DFT results

We ran DFT-PBEsol on the (010) facet of ordered NiGe0.5Si0.5 (Pmn21, no. 31) (5.2 Å film) and found that its mean nearest-neighbour distance is 2.319 Å, its geometric slab thickness excluding atomic radii is 4.451 Å and its minimum interatomic distance is 2.265 Å.

We ran DFT-PBE on the (11-20) facet of wurtzite copper(I) chloride (P63mc, no. 186) (5.7 Å film) and found that its mean nearest-neighbour distance is 2.249 Å, its geometric slab thickness excluding atomic radii is 4.405 Å and its minimum interatomic distance is 2.237 Å.

When the (100) surface of SrRu2As2 (I4/mmm) (4.2 Å film) is calculated with DFT-PBEsol, the mean nearest-neighbour distance is 2.523 Å, the geometric slab thickness excluding atomic radii is 2.806 Å and the minimum interatomic distance is 2.355 Å.

We ran DFT-r2SCAN on the (0001) facet of InLuO3 (R-3, no. 148) (9.8 Å film) and found that its mean nearest-neighbour distance is 2.117 Å, its geometric slab thickness excluding atomic radii is 8.384 Å and its minimum interatomic distance is 2.034 Å.

When the (001) facet of body-centered cubic niobium (13.2 Å film) is calculated with DFT-PBE, the mean nearest-neighbour distance is 2.791 Å, the geometric slab thickness excluding atomic radii is 11.15 Å and the minimum interatomic distance is 2.742 Å.

When the (010) facet of NiPtSi2Ti2 (Pmc21, no. 26) (21.7 Å film) is calculated with DFT-PBE, the mean nearest-neighbour distance is 2.433 Å, the geometric slab thickness excluding atomic radii is 20.24 Å and the minimum interatomic distance is 2.303 Å.

We ran DFT-PBEsol on the (11-20) facet of InScSe3 (P63/mmc, no. 194) (8.6 Å film) and found that its mean nearest-neighbour distance is 2.574 Å, its geometric slab thickness excluding atomic radii is 7.685 Å and its minimum interatomic distance is 2.427 Å.

When the (001) facet of FeB-type hafnium monosilicide (10.3 Å film) is calculated with DFT (LDA), the mean nearest-neighbour distance is 2.526 Å, the geometric slab thickness excluding atomic radii is 9.374 Å and the minimum interatomic distance is 2.393 Å.

When the (100) surface of GaPb2Sn2 (P2/c) (6.1 Å film) is calculated with DFT-PBEsol, the mean nearest-neighbour distance is 2.819 Å, the geometric slab thickness excluding atomic radii is 3.091 Å and the minimum interatomic distance is 2.762 Å.

When the (100) facet of t-hafnium oxide (8.9 Å film) is calculated with DFT-r2SCAN, the mean nearest-neighbour distance is 2.043 Å and the geometric slab thickness excluding atomic radii is 7.259 Å.

We ran DFT-PBEsol on the (11-20) facet of ordered In0.75Ga0.25N (R3m, no. 160) (8.6 Å film) and found that its mean nearest-neighbour distance is 2.033 Å, its geometric slab thickness excluding atomic radii is 7.224 Å and its minimum interatomic distance is 1.850 Å.

When the (100) facet of NiSi (nickel monosilicide) (Pmmn, no. 59) (9.0 Å film) is calculated with DFT-PBE, the mean nearest-neighbour distance is 2.319 Å, the geometric slab thickness excluding atomic radii is 7.465 Å and the minimum interatomic distance is 2.272 Å.

We ran DFT-r2SCAN on the (11-20) facet of norsethite BaC2MgO6 (R-3m, no. 166) (10.1 Å film) and found that its mean nearest-neighbour distance is 1.499 Å, its geometric slab thickness excluding atomic radii is 9.519 Å and its minimum interatomic distance is 1.257 Å.

When the (100) surface of TiNiGe2 (Pmn21) (7.7 Å film) is calculated with DFT-PBEsol, the mean nearest-neighbour distance is 2.449 Å, the geometric slab thickness excluding atomic radii is 6.157 Å and the minimum interatomic distance is 2.337 Å.

We ran DFT-PBE on the (001) facet of InSe4Ta4Te4 (F-43m, no. 216) (16.8 Å film) and found that its mean nearest-neighbour distance is 2.630 Å, its geometric slab thickness excluding atomic radii is 14.65 Å and its minimum interatomic distance is 2.476 Å.

We ran DFT-r2SCAN on the (010) facet of ordered In0.75Ga0.25P (Cm, no. 8) (6.1 Å film) and found that its mean nearest-neighbour distance is 2.440 Å, its geometric slab thickness excluding atomic radii is 4.639 Å and its minimum interatomic distance is 2.308 Å.

When the (010) facet of Al4TaTi (Amm2, no. 38) (3.9 Å film) is calculated with DFT-PBE, the mean nearest-neighbour distance is 2.752 Å, the geometric slab thickness excluding atomic radii is 2.114 Å and the minimum interatomic distance is 2.655 Å.

We ran DFT-PBEsol on the (11-20) facet of α-thallium (5.2 Å film) and found that its mean nearest-neighbour distance is 3.343 Å, its geometric slab thickness excluding atomic radii is 3.423 Å and its minimum interatomic distance is 3.326 Å.

When the (001) facet of GeRuTi (P4/nmm, no. 129) (12.1 Å film) is calculated with DFT-PBEsol, the mean nearest-neighbour distance is 2.580 Å, the geometric slab thickness excluding atomic radii is 9.433 Å and the minimum interatomic distance is 2.559 Å.

When a (111) slab of Cu (copper) (about 10 Å thick, with Ni for the outermost Cu) is calculated with DFT-PBEsol, the mean nearest-neighbour distance is 2.480 Å, the out-of-plane distance between the outermost atoms is 8.107 Å and the dNN between a substituted site and the rest of the film is 2.467 Å.

We ran DFT-PBEsol on the (110) facet of EuO (europium monoxide) (Fm-3m, no. 225) (7.0 Å film) and found that its mean nearest-neighbour distance is 2.310 Å, its geometric slab thickness excluding atomic radii is 5.329 Å and its minimum interatomic distance is 2.263 Å.

We ran DFT-PBEsol on the (100) surface of Ga4AlP2As3 (I-4m2) (7.9 Å film) and found that its mean nearest-neighbour distance is 2.378 Å, its geometric slab thickness excluding atomic radii is 6.697 Å and its minimum interatomic distance is 2.324 Å.

When the (11-20) surface of PtSeTe (P3m1) (3.9 Å film) is calculated with DFT-PBE, the mean nearest-neighbour distance is 2.522 Å, the geometric slab thickness excluding atomic radii is 2.450 Å and the minimum interatomic distance is 2.511 Å.

When the (100) surface of Ga3PSb2 (Imm2) (8.3 Å film) is calculated with DFT-r2SCAN, the mean nearest-neighbour distance is 2.444 Å, the geometric slab thickness excluding atomic radii is 6.993 Å and the minimum interatomic distance is 2.317 Å.

We ran DFT-PBEsol on the (001) surface of YNbO4 (P21) (15.8 Å film) and found that its mean nearest-neighbour distance is 2.010 Å, its geometric slab thickness excluding atomic radii is 14.84 Å and its minimum interatomic distance is 1.916 Å.

When the (001) facet of ordered TiGe0.5Si1.5 (P2/c, no. 13) (6.4 Å film) is calculated with DFT-PBEsol, the mean nearest-neighbour distance is 2.556 Å, the geometric slab thickness excluding atomic radii is 4.509 Å and the minimum interatomic distance is 2.493 Å.

When the (010) surface of KNa2Cl3 (Immm) (11.8 Å film) is calculated with DFT-PBEsol, the mean nearest-neighbour distance is 2.843 Å, the geometric slab thickness excluding atomic radii is 9.189 Å and the minimum interatomic distance is 2.791 Å.

When the (100) surface of Mg5Se2Te3 (C2/m) (13.7 Å film) is calculated with DFT-r2SCAN, the mean nearest-neighbour distance is 2.726 Å, the geometric slab thickness excluding atomic radii is 13.10 Å and the minimum interatomic distance is 2.537 Å.

We ran DFT-PBEsol on a (0001) slab of IrRu (about 9 Å thick ({0001} on the underlying hexagonal axes), with Co for the outermost Ir) and found that its mean nearest-neighbour distance is 2.489 Å, its out-of-plane distance between the outermost atoms is 5.940 Å and its dNN between a substituted site and the rest of the film is 2.489 Å.

When the (010) facet of Ca2GaSn (Amm2, no. 38) (9.1 Å film) is calculated with DFT-PBEsol, the mean nearest-neighbour distance is 2.901 Å, the geometric slab thickness excluding atomic radii is 6.589 Å and the minimum interatomic distance is 2.679 Å.

When the (001) facet of NiO (nickel oxide) (Fm-3m, no. 225) (8.2 Å film) is calculated with DFT-PBEsol (remark: doubtful), the mean nearest-neighbour distance is 1.970 Å, the geometric slab thickness excluding atomic radii is 6.424 Å and the minimum interatomic distance is 1.938 Å.

We ran DFT-PBE on the (11-20) surface of CdCaAsCl (P-6m2) (4.7 Å film) and found that its mean nearest-neighbour distance is 2.629 Å, its geometric slab thickness excluding atomic radii is 3.201 Å and its minimum interatomic distance is 2.587 Å.